Formula & Case & Functional & Remark & Lattice thermal conductivity at 300 K with defect scattering from force-constant changes only [W/m-K] \\
\hline
β-SiC & bromine dopant on a carbon site, [defect] = 1×10²⁰ cm⁻³, q = +3, ignoring scattering from mobile carriers & r2SCAN + T-matrix and Boltzmann transport & this method missed its lab check on dopants that give free carriers; the defect's scattering is probably a little low; may not be converged in the phonon mesh & 302 \\